Calculated properties

Crystal  Space group  Case  experiment  Theory  Remark  Result
AlN  F-43m  neutral Al vacancy, 54-atom cell  undoped AlN (zincblende, F-43m): band gap 5.4 eV (indirect)  HSE06@PBE  -  calculated maximum gap around the Fermi energy 1.954 eV; calculated energy separation between the highest filled and lowest empty states 0.574 eV; net spin magnetic moment per cell 2.999 μ_B; largest local magnetic moment (spin contribution) 0.225 μ_B
nantokite (copper(I) chloride)  -  (110) surface, 5.6 Å film  -  r²SCAN+D3(BJ)  -  conduction band minimum below the vacuum level 3.72 eV
NiPdCo  #156  (11-20) surface, 7.8 Å film  -  PBEsol  -  E_surf 2.16 J m-2
magnesium telluride  -  (10-10) film, about 7 Å thick  -  r2SCAN  -  calculated E_gap 2.02 eV
ZnCo3Si5  #156  (11-20) surface, 3.8 Å film  -  PBE  -  E_surf 1.50 J m-2
C15 Cr2Nb  #227  -  -  r2SCAN  doubtful: the average over energy may be far from the value at the Fermi level itself, and can even change the other way  N(E) within ~0.4 eV of EF 0.918 states/eV per atom
InGaAl2O6  R3  Sn substituting for In, 1 in 4  -  PBE  -  a-axis lattice constant 5.086 angstrom; cell length c 13.50 angstrom; mean distance between the dopant and its 6 nearest neighbours 2.221 angstrom; ΔV_atom/V_atom 0.700 %
IrAl  -  (110) film, about 11 Å thick, with Zr for the outermost Al  -  PBE  -  N(E) within ~0.2 eV of EF 0.489 states/eV per atom
cubic zirconium nitride  -  neutral interstitial H atom (H_i), 32-atom cell, N-rich  -  r2SCAN  doubtful: it includes the strain energy of another functional's geometry  defect formation energy 1.35 eV
AlGa2As2Sb  #156  neutral Al self-interstitial (Al_i), 24-atom cell, from the pure elements  -  rSCAN  doubtful: it includes the strain energy of another functional's geometry  defect formation energy 2.28 eV
CrFe4  C2/m  -  -  PBE  doubtful  N(E) within ~0.2 eV of EF 0.831 states/eV per atom; near-EF spin polarization 30.74 %; largest local magnetic moment (spin contribution) 2.242 μ_B
cubic gallium nitride  -  (110) surface, 20.7 Å film  -  PET-OMat-S (machine-learned potential)  -  E_surf 1.76 J m-2